Within DFT-r2SCAN, TiRuO4 (Cmmm) is found to have a bulk elastic modulus of 252 GPa.